* parallel-stacked bilayer BN (Ab Bc registry), anion sites in capitals, lowest plane first, at a biaxial strain of +2%: rev-vdW-DF2 with spin-orbit coupling (remark: not checked against measurements) average electrostatic potential at the top-layer atoms relative to the bottom-layer atoms 143.0 mV